{"formula": "Ti(NMe2)4 adsorbed on bare NiSi(010), in the setting Pnma, whose b is the shortest axis", "case": "molecular adsorption, coverage 0.44 nm⁻²", "xc": "vdW-DF2", "remark": "the thin slab distorts; the surface is metastable, as it has a lower form", "shortest N-Si bond length between adsorbate and surface [Å]": 1.96}
{"formula": "NH adsorbed on the SiCl-precovered Si-terminated CoSi₂(111) surface (5.4 SiCl/nm²)", "case": "slab cell with a surface area of 1.12 nm²", "xc": "rev-vdW-DF2", "minimum adsorbate–surface N–Si distance [Å]": 1.89, "minimum adsorbate–surface N–Co distance [Å]": 2.03, "d_N–H of the adsorbed species [Å]": 1.03}